When a wurtzite-phase Al0.67Sc0.33N(0001) layer between two molybdenum (110) contacts held at the same potential (10 cation planes thick, ordered alloy with zigzag chains of the rarer cation, bcc Mo strained to fit the film, abrupt single-domain model, at the interface that the polarization points away from) is calculated with r2SCAN+rVV10 (remark: not checked against measurements), the areal density of contacts from the film's N to the electrode's Mo is 19.3 per nm², the shortest length of contacts from the film's N to the electrode's Mo is 2.07 Å, the mean length of contacts from the film's N to the electrode's Mo is 2.33 Å, the areal density of contacts from the film's Al to the electrode's Mo is 13.3 per nm², the shortest length of contacts from the film's Al to the electrode's Mo is 2.66 Å and the mean length of contacts from the film's Al to the electrode's Mo is 2.92 Å.